Calculated properties

compound	case	functional	remark	average H–N ICOHP of added H bonded to 1 N [eV]	mean H-N bond order (ICOBI) for added H bonded to 1 N
OH/H-terminated GaN(10-10) (OH on every top Ga, H on every top N) with 6.1 HCl nm⁻² adsorbed	cell area 0.99 nm²	r2SCAN+rVV10	a rebuilt layer, which a real surface needn't reach; from a provisional projection	-9.22	0.82